Simulation summary

At the transition-state theory with Eckart tunneling on ωB97M-V//ωB97X-D3(BJ) level, the gas-phase ligand exchange NiCp2 + AlCl3 → NiCpCl + AlCpCl2 (remark: not checked against measurements; in ωB97M-V at 300 °C it's limited by the products' separation, so only an upper bound; overstated, as the saddle lies below the reactants) shows a log10 of the per-collision reaction probability at 100 °C in the high-pressure limit of -6.8, a log10 of the per-collision reaction probability at 200 °C in the high-pressure limit of -5.1, a log10 of the per-collision reaction probability at 300 °C in the high-pressure limit of -4.0 and a log10 of the per-collision reaction probability at 400 °C in the high-pressure limit of -3.6.
According to transition-state theory with Eckart tunneling on ωB97M-V//ωB97X-D3(BJ), the gas-phase oxidative addition Rh(C2H4)(acac) + CH3CH2I → Rh(C2H4)(C2H5)(acac)I (acac: acetylacetonate) (remark: this method missed its lab check on rates; overstated, as the saddle lies below the reactants; may be far slower at low pressure; backside and radical paths weren't searched) has a log10 of the per-collision reaction probability at 100 °C in the high-pressure limit of -3.9, a log10 of the per-collision reaction probability at 200 °C in the high-pressure limit of -4.4, a log10 of the per-collision reaction probability at 300 °C in the high-pressure limit of -4.7 and a log10 of the per-collision reaction probability at 400 °C in the high-pressure limit of -4.9.
According to transition-state theory with Eckart tunneling on ωB97M-V//ωB97X-D3(BJ), the gas-phase ligand exchange SiHCl3 + Al(N(CH3)2)3 → SiCl3N(CH3)2 + AlH(N(CH3)2)2 (remark: not checked against measurements; part of the path wasn't followed, so the barrier may be higher; a far lower saddle may exist) has a log10 of the per-collision reaction probability at 100 °C in the high-pressure limit of -7.7, a log10 of the per-collision reaction probability at 200 °C in the high-pressure limit of -7.4, a log10 of the per-collision reaction probability at 300 °C in the high-pressure limit of -7.2 and a log10 of the per-collision reaction probability at 400 °C in the high-pressure limit of -7.0.
According to transition-state theory on rev-vdW-DF2//r²SCAN+rVV10, the reaction [C4H9S]* + MoCl5 → Cl* + [C4H9S]MoCl4 at a full inhibitor layer of butanethiol (bound by BuSH → C4H9S* + H*; 5.1 per nm²), less one molecule per cell, on clean C54-TiSi₂(001) (1.57 nm² supercell, gas pressure 10 Pa) (remark: not checked against measurements; no saddle was found; the products lie above the transition state; the slab has a lower form; with estimated vibrations) has a log10 of the reactive sticking coefficient at 400 °C of -0.3.
At the transition-state theory on optB88-vdW//r²SCAN+rVV10 level, the reaction HfCp(NMe2)3 → C11H22HfN3* + H* (by C-H scission; HfCp(NMe2)3 = (cyclopentadienyl)tris(dimethylamido)hafnium) at a full inhibitor layer of CF3COOH (bound by CF3COOH → C2OF3* + O* + ½ H2; 3.4 per nm²) on clean W(110) (1.48 nm² supercell, gas pressure 10 Pa) (remark: not checked against measurements; with estimated vibrations) shows a log10 of the reactive sticking coefficient at 250 °C of 0.0.
According to transition-state theory with Eckart tunneling on ωB97M-V//ωB97X-D3(BJ), MoO₂F₂ + AlH₃ → MoH(O)₂F + AlH₂F (gas-phase ligand exchange) (remark: not checked against measurements; in ωB97M-V at 300 °C it's limited by collisions, so only an upper bound; overstated, as the saddle lies below the reactants; the pair may be trapped as a complex; a second search found a slower path, over a saddle) has a log10 of the per-collision reaction probability at 100 °C in the high-pressure limit of 0.0, a log10 of the per-collision reaction probability at 200 °C in the high-pressure limit of 0.0, a log10 of the per-collision reaction probability at 300 °C in the high-pressure limit of 0.0 and a log10 of the per-collision reaction probability at 400 °C in the high-pressure limit of 0.0.
At the transition-state theory with Eckart tunneling on ωB97M-V//ωB97X-D3(BJ) level, the gas-phase ligand exchange SiH3N(CH3)2 + Al(C2H5)3 → SiH3CH2CH3 + Al(N(CH3)2)(C2H5)2 (remark: not checked against measurements; overstated, as the saddle lies below the reactants) shows a log10 of the per-collision reaction probability at 100 °C in the high-pressure limit of -8.4, a log10 of the per-collision reaction probability at 200 °C in the high-pressure limit of -8.2, a log10 of the per-collision reaction probability at 300 °C in the high-pressure limit of -8.0 and a log10 of the per-collision reaction probability at 400 °C in the high-pressure limit of -7.9.
At the transition-state theory with Eckart tunneling on ωB97M-V//ωB97X-D3(BJ) level, the gas-phase addition pathway from MoOF₄ + SiH₄ to MoH(SiH₃O)F₄ (remark: not checked against measurements; may be far slower at low pressure) shows a log10 of the per-collision reaction probability at 100 °C in the high-pressure limit of -23.4, a log10 of the per-collision reaction probability at 200 °C in the high-pressure limit of -19.2, a log10 of the per-collision reaction probability at 300 °C in the high-pressure limit of -16.4 and a log10 of the per-collision reaction probability at 400 °C in the high-pressure limit of -14.5.
According to transition-state theory with Eckart tunneling on ωB97M-V//ωB97X-D3(BJ), the gas-phase reaction HfCpCl3 + Si(OH)2(OSiH3)2 → Hf(OSi(OH)(OSiH3)2)Cl3 + CpH (second reactant: a molecular model of a geminal silanol; surface modeled: silica) (remark: not checked against measurements; another of the model's groups binds in the highest saddle, which may lie too low; part of the path wasn't followed, so the barrier may be higher) has a log10 of the per-collision reaction probability at 100 °C in the high-pressure limit of -14.0, a log10 of the per-collision reaction probability at 200 °C in the high-pressure limit of -12.9, a log10 of the per-collision reaction probability at 300 °C in the high-pressure limit of -12.2 and a log10 of the per-collision reaction probability at 400 °C in the high-pressure limit of -11.6.
According to transition-state theory on HSE06-D3(BJ)//r²SCAN+rVV10, the reaction Mo(C6H6)2 → Mo(C6H6)* + C6H6 on AlN(0001), with NH2 on three in four of the top Al atoms and NH3 on the rest (1.00 nm² cell, gas at 10 Pa) (remark: r2SCAN+rVV10 missed its lab check on sticking probabilities; a lower path may exist; a structure isn't fully relaxed; an upper limit; from a constrained structure, not a true saddle; the polar slab has an unscreened field; with estimated vibrations) has a log10 of the reactive sticking coefficient at 250 °C of -22.2.
At the transition-state theory on HSE06-D3(BJ)//r²SCAN+rVV10 level, the reaction O-H* + Hf(NMe2)4 → O-Hf(NMe2)3* + HNMe2 (Hf(NMe2)4 = tetrakis(dimethylamido)hafnium) at a full inhibitor layer of bis(dimethylamino)dimethylsilane (bound by SiMe2(NMe2)2 + H* → SiC4H12N* + C2H7N; 1.8 per nm²), less one molecule per cell, on non-crystalline Al₂O₃ with 7.2 surface OH groups per square nanometer (1.11 nm² supercell, gas pressure 10 Pa) (remark: not checked against measurements; one patch of a glass that a learned potential made; the slab has a lower form; with estimated vibrations) shows a log10 of the reactive sticking coefficient at 250 °C of 0.0.
At the transition-state theory with Eckart tunneling on ωB97M-V//ωB97X-D3(BJ) level, the gas-phase oxidative addition Pt(CH3)2(cod) + CH4 → PtH(CH3)3(cod) (cod: 1,5-cyclooctadiene) (remark: this method missed its lab check on rates; may be far slower at low pressure) shows a log10 of the per-collision reaction probability at 100 °C in the high-pressure limit of -33.3, a log10 of the per-collision reaction probability at 200 °C in the high-pressure limit of -27.2, a log10 of the per-collision reaction probability at 300 °C in the high-pressure limit of -23.2 and a log10 of the per-collision reaction probability at 400 °C in the high-pressure limit of -20.4.
According to transition-state theory with Eckart tunneling on ωB97M-V//ωB97X-D3(BJ), the homogeneous gas-phase protolytic reaction between SiBr₄ and HCl producing SiBr₃Cl and HBr (remark: this method missed its lab check on rates) has a log10 of the per-collision reaction probability at 100 °C in the high-pressure limit of -26.8, a log10 of the per-collision reaction probability at 200 °C in the high-pressure limit of -21.9, a log10 of the per-collision reaction probability at 300 °C in the high-pressure limit of -18.6 and a log10 of the per-collision reaction probability at 400 °C in the high-pressure limit of -16.3.
At the transition-state theory with Eckart tunneling on ωB97M-V//ωB97X-D3(BJ) (ωB97X-V for some structures) level, WCl₆ + BH₃ → WHCl₅ + BH₂Cl (gas-phase ligand exchange) (remark: not checked against measurements; one step's saddle wasn't found in DFT) shows a log10 of the per-collision reaction probability at 100 °C in the high-pressure limit of -6.0, a log10 of the per-collision reaction probability at 200 °C in the high-pressure limit of -5.3, a log10 of the per-collision reaction probability at 300 °C in the high-pressure limit of -4.9 and a log10 of the per-collision reaction probability at 400 °C in the high-pressure limit of -4.6.
According to transition-state theory on optB88-vdW//r²SCAN+rVV10, the reaction MoOCl4 → MoOCl3* + Cl* on bare amorphous HfO₂ surface (1.19 nm² supercell, gas pressure 10 Pa) (remark: r2SCAN+rVV10 missed its lab check on sticking probabilities; an upper limit; no saddle was found; one patch of a glass that a learned potential made) has a log10 of the reactive sticking coefficient at 250 °C of 0.0.
At the transition-state theory on optB88-vdW//r²SCAN+rVV10 level, the reaction MeSO3H → O3SMe* + H* (by O-H scission; MeSO3H = methanesulfonic acid) on clean Mo(110) (1.12 nm² supercell, gas pressure 10 Pa) (remark: r2SCAN+rVV10 missed its lab check on sticking probabilities; a lower, reacted state exists; an upper limit; no saddle was found) shows a log10 of the reactive sticking coefficient at 250 °C of 0.0.
At the transition-state theory with Eckart tunneling on ωB97M-V//ωB97X-D3(BJ) level, the gas-phase reaction Hf(MeCp)2(CH3)2 + cyclo[OSiH2OSiH2] → Hf(OSiH2OSiH2CH3)(MeCp)2(CH3) (second reactant: a molecular model of a siloxane ring of two Si; surface modeled: silica) (remark: not checked against measurements; overstated, as the saddle lies below the reactants) shows a log10 of the per-collision reaction probability at 100 °C in the high-pressure limit of -7.5, a log10 of the per-collision reaction probability at 200 °C in the high-pressure limit of -7.5, a log10 of the per-collision reaction probability at 300 °C in the high-pressure limit of -7.4 and a log10 of the per-collision reaction probability at 400 °C in the high-pressure limit of -7.3.
At the transition-state theory with Eckart tunneling on ωB97M-V//ωB97X-D3(BJ) level, the vapor-phase conversion of MoBr₄ into MoH(NH₂)Br₄ via NH₃ oxidative addition (remark: this method missed its lab check on rates; needs a change of spin, so may be far slower; may be far slower at low pressure) shows a log10 P_rxn (per collision, singlet channel, T = 100 °C, high-pressure limit) of -29.0, a log10 P_rxn (per collision, singlet channel, T = 200 °C, high-pressure limit) of -23.8, a log10 P_rxn (per collision, singlet channel, T = 300 °C, high-pressure limit) of -20.4 and a log10 P_rxn (per collision, singlet channel, T = 400 °C, high-pressure limit) of -17.9.
According to transition-state theory with Eckart tunneling on ωB97M-V//ωB97X-D3(BJ), the gas-phase ligand exchange NbH3Cp2 + SiH3N(CH3)2 → NbH2(N(CH3)2)Cp2 + SiH4 (remark: not checked against measurements) has a log10 of the per-collision reaction probability at 100 °C in the high-pressure limit of -29.0, a log10 of the per-collision reaction probability at 200 °C in the high-pressure limit of -24.5, a log10 of the per-collision reaction probability at 300 °C in the high-pressure limit of -21.4 and a log10 of the per-collision reaction probability at 400 °C in the high-pressure limit of -19.3.
According to transition-state theory on rev-vdW-DF2//r²SCAN+rVV10, the reaction Mo(C6H6)2 → C12H11Mo* + H* (by C-H scission, on the surface's metal atoms) at a full inhibitor layer of aniline (bound by aniline → C6H6N* + ½ H2; 4.5 per nm²), less one molecule per cell, on bare TiN(100) (1.78 nm² cell, gas at 10 Pa) (remark: not checked against measurements; a structure isn't fully relaxed; other bonds change too; with estimated vibrations) has a log10 of the reactive sticking coefficient at 250 °C of -8.1.
At the transition-state theory on r²SCAN+rVV10 level, the reaction N-H* + Hf(NEtMe)4 → N-Hf(NEtMe)3* + HNEtMe (Hf(NEtMe)4 = tetrakis(ethylmethylamido)hafnium) at a full inhibitor layer of acetylacetone (enol) (bound by Hacac + NH2* → C5H7O2* + NH3; 3.4 per nm²), less one molecule per cell, on amorphous Si₃N₄ film surface with NH₂ and NH site densities of 4.3 and 4.3 nm⁻², respectively (1.16 nm² supercell, gas pressure 10 Pa) (remark: not checked against measurements; from a constrained structure, not a true saddle; its edge-sharing tetrahedra may be unusually reactive; one patch of a glass that a learned potential made; the slab has a lower form; with estimated vibrations) shows a log10 of the reactive sticking coefficient at 250 °C of -24.1.
According to transition-state theory with Eckart tunneling on ωB97M-V//ωB97X-D3(BJ), the gas-phase reaction Si(OCH3)3(CH2CH2CH3) + Si(NH2)4 → Si(NH2)3(NHSi(OCH3)2(CH2CH2CH3)) + CH3OH (second reactant: a molecular model of an amino group; surface modeled: silicon nitride) (remark: not checked against measurements) has a log10 of the per-collision reaction probability at 100 °C in the high-pressure limit of -22.1, a log10 of the per-collision reaction probability at 200 °C in the high-pressure limit of -19.0, a log10 of the per-collision reaction probability at 300 °C in the high-pressure limit of -16.9 and a log10 of the per-collision reaction probability at 400 °C in the high-pressure limit of -15.4.
At the transition-state theory with Eckart tunneling on ωB97M-V//ωB97X-D3(BJ) level, the gas-phase reaction Al(CH3)3 + HOSiH2OSiH2OH → Al(OSiH2OSiH2OH)(CH3)2 + CH4 (path: proton relay through the neighboring OH; second reactant: a molecular model of a pair of neighbouring silanols; surface modeled: silica) (remark: not checked against measurements; the direct proton transfer may be lower; overstated, as the saddle lies below the reactants) shows a log10 of the per-collision reaction probability at 100 °C in the high-pressure limit of -2.6, a log10 of the per-collision reaction probability at 200 °C in the high-pressure limit of -3.4, a log10 of the per-collision reaction probability at 300 °C in the high-pressure limit of -3.9 and a log10 of the per-collision reaction probability at 400 °C in the high-pressure limit of -4.2.
At the transition-state theory with Eckart tunneling on ωB97M-V//ωB97X-D3(BJ) level, the gas-phase reaction HfCl4 + SiF(OSiH3)3 → HfCl3F + SiCl(OSiH3)3 (second reactant: a molecular model of a fluoride; surface modeled: silica) (remark: not checked against measurements; another of the model's groups binds in the highest saddle, which may lie too low) shows a log10 of the per-collision reaction probability at 100 °C in the high-pressure limit of -12.3, a log10 of the per-collision reaction probability at 200 °C in the high-pressure limit of -11.1, a log10 of the per-collision reaction probability at 300 °C in the high-pressure limit of -10.4 and a log10 of the per-collision reaction probability at 400 °C in the high-pressure limit of -9.8.
According to transition-state theory with Eckart tunneling on ωB97M-V//ωB97X-D3(BJ), the gas-phase oxidative addition RhCp + NH3 → RhH(NH2)Cp (remark: this method missed its lab check on rates; needs a change of spin, so may be far slower; may be far slower at low pressure) has a log10 of the per-collision reaction probability at 100 °C for the triplet pathway in the high-pressure limit of -7.3, a log10 of the per-collision reaction probability at 200 °C for the triplet pathway in the high-pressure limit of -6.5, a log10 of the per-collision reaction probability at 300 °C for the triplet pathway in the high-pressure limit of -5.9 and a log10 of the per-collision reaction probability at 400 °C for the triplet pathway in the high-pressure limit of -5.5.
According to transition-state theory with Eckart tunneling on ωB97M-V//ωB97X-D3(BJ), the gas-phase abstraction MoO2F2 + SiH3 → MoO2F + SiH3F (remark: not checked against measurements; a far lower saddle may exist; overstated, as the saddle lies below the reactants) has a log10 of the per-collision reaction probability at 100 °C in the high-pressure limit of -3.0, a log10 of the per-collision reaction probability at 200 °C in the high-pressure limit of -3.3, a log10 of the per-collision reaction probability at 300 °C in the high-pressure limit of -3.5 and a log10 of the per-collision reaction probability at 400 °C in the high-pressure limit of -3.6.
At the transition-state theory with Eckart tunneling on ωB97M-V//ωB97X-D3(BJ) level, the gas-phase silylation reaction CuCl + SiHCl₃ → Cu(SiCl₃) + HCl (remark: not checked against measurements) shows a log10 of the per-collision reaction probability at 100 °C in the high-pressure limit of -15.7, a log10 of the per-collision reaction probability at 200 °C in the high-pressure limit of -13.1, a log10 of the per-collision reaction probability at 300 °C in the high-pressure limit of -11.4 and a log10 of the per-collision reaction probability at 400 °C in the high-pressure limit of -10.2.
At the transition-state theory on optB88-vdW//r²SCAN+rVV10 level, the reaction Mo(C6H6)2 → C12H11Mo* + H* (by C-H scission) on clean Ru(0001) (1.01 nm² supercell, gas pressure 10 Pa) (remark: r2SCAN+rVV10 missed its lab check on sticking probabilities; a structure isn't fully relaxed; crowded by its periodic images) shows a log10 of the reactive sticking coefficient at 250 °C of 0.0.
According to transition-state theory with Eckart tunneling on ωB97M-V//ωB97X-D3(BJ) (ωB97X-V for some structures), the gas-phase reaction MoOF4 + Si(NH2)4 → Mo(OSi(NH2)3)(NH2)F4 (second reactant: a molecular model of an amino group; surface modeled: silicon nitride) (remark: not checked against measurements; part of the path wasn't followed, so the barrier may be higher) has a log10 of the per-collision reaction probability at 100 °C in the high-pressure limit of -15.4, a log10 of the per-collision reaction probability at 200 °C in the high-pressure limit of -13.3, a log10 of the per-collision reaction probability at 300 °C in the high-pressure limit of -12.0 and a log10 of the per-collision reaction probability at 400 °C in the high-pressure limit of -11.0.
At the transition-state theory with Eckart tunneling on ωB97M-V//ωB97X-D3(BJ) level, the gas-phase insertion Ti(CH3)Cl3 + SiH2 → Ti(SiH2Cl)(CH3)Cl2 (remark: this method missed its lab check on rates; in ωB97M-V at 300 °C it's limited by collisions, so only an upper bound; overstated, as the saddle lies below the reactants; may be far slower at low pressure) shows a log10 of the per-collision reaction probability at 100 °C in the high-pressure limit of 0.0, a log10 of the per-collision reaction probability at 200 °C in the high-pressure limit of 0.0, a log10 of the per-collision reaction probability at 300 °C in the high-pressure limit of 0.0 and a log10 of the per-collision reaction probability at 400 °C in the high-pressure limit of 0.0.
According to transition-state theory with Eckart tunneling on ωB97M-V//ωB97X-D3(BJ), the gas-phase ligand exchange GeCl4 + Si2H6 → GeHCl3 + SiH3SiH2Cl (remark: not checked against measurements) has a log10 of the per-collision reaction probability at 100 °C in the high-pressure limit of -28.2, a log10 of the per-collision reaction probability at 200 °C in the high-pressure limit of -23.1, a log10 of the per-collision reaction probability at 300 °C in the high-pressure limit of -19.8 and a log10 of the per-collision reaction probability at 400 °C in the high-pressure limit of -17.5.
At the transition-state theory on r²SCAN+rVV10 level, the reaction C2H3O2* + H2O → AcOH + OH* at a full inhibitor layer of acetic acid (bound by AcOH + OH* → C2H3O2* + H2O; 3.4 per nm²) on amorphous WO₃, OH coverage 4.1 nm⁻² (native WOx model) (1.46 nm² supercell, gas pressure 10 Pa) (remark: this method missed its lab check on layers' densities and losses; a higher saddle may lie on the way; one patch of a glass that a learned potential made) shows a log10 of the reactive sticking coefficient at 250 °C of -13.0.